r²SCAN + transition-state theory with a kT/h prefactor run on O vacancy near the interface of a HfO2 and SiO2 bilayer on Si(110), HfO2 outermost, 2.0 Å into the amorphous SiO2 from interface 3, the second interface of SiO2 with HfO2, total charge +1, reaction: H in the O vacancy → the vacancy + H on a nearby anion (remark: one path at one site in one model; the products have a lower arrangement; not checked against measurements) finished: log10 of the zero-point-corrected reverse rate per second (at 125 °C) = 9.8, log10 of the zero-point-corrected reverse rate per second (at 400 °C) = 11.3
r²SCAN+rVV10 + transition-state theory with a kT/h prefactor run on interface-adjacent O vacancy for o-HfO2(100) on a-SiO2, 5.0 Å into the amorphous SiO2 from interface 1, total charge 0, reaction: Si-Si + a free H atom → Si• + H-Si, or a bridge of H (remark: one path at one site in one model; an end point may not be fully relaxed; may include a change elsewhere in the stack; not checked against measurements) finished: log10 of the zero-point-corrected reverse rate per second (at 125 °C) = -2.8, log10 of the zero-point-corrected reverse rate per second (at 400 °C) = 3.8
r²SCAN + transition-state theory with a kT/h prefactor run on normal Al–O bond near the Al2SiO5/GaN interface on the (0001) face, 1.1 Å into the amorphous Al2SiO5 from interface 2, the N face, (000-1), of GaN against Al2SiO5, total charge 0, reaction: Al-O + H2 → Al-H + H-O (remark: one path at one site in one model; the bonds that change differ from those named; the products have a lower arrangement; not checked against measurements) finished: log10 of the zero-point-corrected reverse rate per second (at 125 °C) = 5.0, log10 of the zero-point-corrected reverse rate per second (at 400 °C) = 8.4
r²SCAN + transition-state theory with a kT/h prefactor run on an O vacancy near the interface of SiO2 on Si(001), 5.9 Å into the amorphous SiO2 from interface 1, total charge 0, reaction: Si-Si + a free H atom → Si• + H-Si, or a bridge of H (remark: one path at one site in one model; more than one step, with one saddle converged; r2SCAN's zero-point terms may not suit the hybrids; not checked against measurements) finished: log10 of the zero-point-corrected reverse rate per second (at 125 °C) = 2.4, log10 of the zero-point-corrected reverse rate per second (at 400 °C) = 6.9
HSE06 + transition-state theory with a kT/h prefactor run on oxygen vacancy (V_O) in the vicinity of the β-Ga2O3(-201)/amorphous SiO2 interface, 0.4 Å into the amorphous SiO2 from interface 1, total charge +2, reaction: H in the O vacancy + H on a nearby anion → the vacancy + H2 (remark: one path at one site in one model; an end point may not be fully relaxed; more than one step, with one saddle converged; the products have a lower arrangement; not checked against measurements) finished: log10 of the zero-point-corrected reverse rate per second (at 125 °C) = -0.9, log10 of the zero-point-corrected reverse rate per second (at 400 °C) = 5.0
r²SCAN + transition-state theory with a kT/h prefactor run on near-interface Si dangling bond with two Si and one Ge back-bonds at SiO2 on Si-strained Si0.5Ge0.5(001), 0.8 Å into the Si0.5Ge0.5 from interface 2, total charge +1, reaction: Si-H + H in a bond of the channel → bare Si + H2 (remark: one path at one site in one model; the same calculation in HSE06 missed its lab check) finished: log10 of the zero-point-corrected reverse rate per second (at 125 °C) = 8.0, log10 of the zero-point-corrected reverse rate per second (at 400 °C) = 10.2
r²SCAN + transition-state theory with a kT/h prefactor run on a regular O atom near the interface of SiO2 on the polar faces of 4H-SiC, 0.9 Å into the amorphous SiO2 from interface 1, the Si face, (0001), of 4H-SiC against SiO2, total charge +1, reaction: H in a bond of the channel → H on the interface's O (remark: one path at one site in one model; not checked against measurements) finished: log10 of the zero-point-corrected reverse rate per second (at 125 °C) = 0.9, log10 of the zero-point-corrected reverse rate per second (at 400 °C) = 6.0
HSE06 + transition-state theory with a kT/h prefactor run on a Si dangling bond (backed by two Si and one O) near the interface of HfO2 on Si(001), 0.4 Å into the Si from interface 1, the upper (001) face of Si against HfO2, total charge 0, reaction: Si-H + H2O → Si-OH + H2 (remark: one path at one site in one model; not checked against measurements) finished: log10 of the zero-point-corrected reverse rate per second (at 125 °C) = -13.4, log10 of the zero-point-corrected reverse rate per second (at 400 °C) = -2.4
HSE06 + transition-state theory with a kT/h prefactor run on interface-adjacent O vacancy for o-Hf0.5Zr0.5O2(100) on a-Al2O3, 0.8 Å into the orthorhombic Hf0.5Zr0.5O2 from interface 1, total charge +1, reaction: H in the O vacancy → the vacancy + H on a nearby anion (remark: one path at one site in one model; a higher saddle may be missing; the products have a lower arrangement; not checked against measurements) finished: log10 of the zero-point-corrected reverse rate per second (at 125 °C) = 6.0, log10 of the zero-point-corrected reverse rate per second (at 400 °C) = 9.1
HSE06 + transition-state theory with a kT/h prefactor run on regular Hf-O bond near the interface of HfO2 on Ge(001), 1.8 Å into the amorphous HfO2 from interface 1, the upper (001) face of Ge against HfO2, total charge 0, reaction: among the atoms of Hf-O + H2O, a step that breaks Ge-Ge, O-Hf, O-Hf, Hf-O and O-H and forms Ge-O, Hf-O, Hf-O and O-H (remark: one path at one site in one model; a more direct path may be much lower; an end point may not be fully relaxed; r2SCAN's zero-point terms may not suit the hybrids; not checked against measurements) finished: log10 of the zero-point-corrected reverse rate per second (at 125 °C) = -16.6, log10 of the zero-point-corrected reverse rate per second (at 400 °C) = -4.3
HISS + transition-state theory with a kT/h prefactor run on oxygen vacancy (V_O) in the vicinity of the GeO2/Ge(001) interface, 1.9 Å into the amorphous GeO2 from interface 1, total charge 0, reaction: Ge-Ge + HF → Ge-F + H-Ge (remark: one path at one site in one model; the products have a lower arrangement; not checked against measurements) finished: log10 of the zero-point-corrected reverse rate per second (at 125 °C) = -6.5, log10 of the zero-point-corrected reverse rate per second (at 400 °C) = 1.6
r²SCAN+rVV10 + transition-state theory with a kT/h prefactor run on near-interface Ge dangling-bond defect backed by one Ge and two Si at SiO2 on relaxed Si0.25Ge0.75(001), 0.9 Å into the Si0.25Ge0.75 from interface 1, total charge 0, reaction: Ge• + H2O → Ge-OH + H (remark: one path at one site in one model; the released atom ends up bonded, not free; the products have a lower arrangement; not checked against measurements) finished: log10 of the zero-point-corrected reverse rate per second (at 125 °C) = 8.1, log10 of the zero-point-corrected reverse rate per second (at 400 °C) = 10.3